Calculated properties

* HI adsorbed on Ru(0001) precovered with 5.9 C2H5 per nm², 1.02 nm² cell: rev-vdW-DF2 internal I-H bond length of the adsorbate 1.65 Å